DFT results

PBE gives Ga_{Al} (next to 6 Al and 8 Ru) in Ru2Al3 (I4/mmm) (site fraction 1/15) an electronic density of states near the Fermi level (within about 0.4 eV) of 0.319 states/eV per atom. PBEsol predicts that S_{C} (next to 5 Ta and 1 Ti) in Ta3TiC4 (C2/m) (12.5% S-doped) has an electronic density of states near the Fermi level (within about 0.4 eV) of 0.286 states/eV per atom.